DFT results

r2SCAN meta-GGA predicts that Ni₈LiCu₃ (P-3m1) has a formation energy of 0.0 eV per atom.
PET-MAD-S 1.6 (machine-learned potential) predicts that B₄P₂AsSb (P-4m2) has a formation energy of -0.1 eV per atom.
DFT-LDA gives MgScPt (Cmcm) (remark: doubtful: it includes the strain energy of another functional's geometry) a formation energy of -0.9 eV per atom.
r2SCAN meta-GGA gives HfNbCu (P4/nmm) a formation energy of -0.1 eV per atom.